## Y3RuPd2 (P4/mmm), (101) surface, ending in YPd over YRu
r²SCAN results
surface energy: 1.63 J/m2